Crystal  System  Functional  Remark  Fermi level, counted upwards from the conduction band minimum, at which the ion takes two electrons and parts into a neutral O vacancy and a distant ion (charge +1) [eV]
Cl on O's site in amorphous InGaZnO4  at an O site originally bonded to Ga at 1.86 Å, Zn at 1.97 Å, In at 2.21 Å  DFT (r2SCAN)  a learned potential made the glass; not checked against measurements; one site in one model; includes a lasting rearrangement of the glass  0.57